crystal & case & theory & remark & Br 3d5/2 BE shift (after adding the work function of the surface without adsorbates, reference: Br attached to H in HBr vapor) [eV] \\
\hline
O-covered Ir(111) (0.25 ML, fcc sites, 2×2) & Br atom (bonded to Ir of the surface) of adsorbed atomic Br, θ = 0.98 nm⁻² & PBEsol ΔSCF on r²SCAN+rVV10 geometries & not checked against measurements & -4.11 \\